Y2TeO6 [P21/c, monoclinic], at 300 K / r2SCAN / lattice thermal conductivity 4.3 W/(m K) / isotopically pure lattice thermal conductivity 4.3 W/(m K) / lattice thermal conductivity in 100 nm grains 3.0 W/(m K) / lattice thermal diffusivity 1.9 mm²/s / isochoric heat capacity 2.25 MJ/(m³ K) / heat capacity weighted anharmonic linewidth percent of frequency 2.2
Na2Er2O7B2 [P21/c, monoclinic], at 300 K / r2SCAN / lattice thermal conductivity 1.5 W/(m K) / isotopically pure lattice thermal conductivity 1.5 W/(m K) / lattice thermal conductivity in 100 nm grains 1.3 W/(m K) / lattice thermal diffusivity 0.58 mm²/s / isochoric heat capacity 2.62 MJ/(m³ K) / heat capacity weighted anharmonic linewidth percent of frequency 3.7
BeCdSn2P4 [I-4], at 300 K / r2SCAN / lattice thermal conductivity 18 W/(m K) / isotopically pure lattice thermal conductivity 19 W/(m K) / lattice thermal conductivity in 100 nm grains 5.5 W/(m K) / lattice thermal diffusivity 11 mm²/s / isochoric heat capacity 1.60 MJ/(m³ K) / heat capacity weighted anharmonic linewidth percent of frequency 0.53
Ni2Ge [Pnma, orthorhombic], at 600 K / r2SCAN (remark: metallic, and in good metals electrons carry most of the heat; by r2SCAN, their part is 33 W/(m K) at 300 K; the lattice part leaves out scattering by electrons, so may be too high) / lattice thermal conductivity 1.4 W/(m K) / isotopically pure lattice thermal conductivity 1.4 W/(m K) / lattice thermal conductivity in 100 nm grains 1.3 W/(m K) / lattice thermal diffusivity 0.41 mm²/s / isochoric heat capacity 3.52 MJ/(m³ K) / heat capacity weighted anharmonic linewidth percent of frequency 7.9
ScLiP2O7 [P21, monoclinic], at 600 K / r2SCAN / lattice thermal conductivity (a) 1.9 W/(m K) / lattice thermal conductivity (b) 1.9 W/(m K) / lattice thermal conductivity (c) 2.0 W/(m K)
CuNaO [I4/mmm, tetragonal], at 300 K / r2SCAN / lattice thermal conductivity (a) 5.3 W/(m K) / lattice thermal conductivity (b) 5.3 W/(m K) / lattice thermal conductivity (c) 5.2 W/(m K)
GaInMgSe4 [I-4, tetragonal], at 600 K / r²SCAN+rVV10 / lattice thermal conductivity 2.5 W/(m K) / isotopically pure lattice thermal conductivity 2.5 W/(m K) / lattice thermal conductivity in 100 nm grains 1.7 W/(m K) / lattice thermal diffusivity 1.6 mm²/s / isochoric heat capacity 1.55 MJ/(m³ K) / heat capacity weighted anharmonic linewidth percent of frequency 2.3
Dy2CuB8O16 [P21/c], at 600 K / r2SCAN / lattice thermal conductivity (a) 4.1 W/(m K) / lattice thermal conductivity (b) 2.3 W/(m K) / lattice thermal conductivity (c) 1.7 W/(m K)